Computed values

Formula & Symmetry & System & Method & Net spin on all the C atoms [electrons] & Net spin on all the F atoms [electrons] & Net spin on all the Si atoms [electrons] \\
\hline
4H-CSi & No. 186 & complex of a F-on-C substitution and a Si vacancy, 4H phase, S = 1/2 center at the C h site and Si k site, net charge 0 e, local symmetry close to C1 & HSE06 & 0.96 & 0.00 & 0.03 \\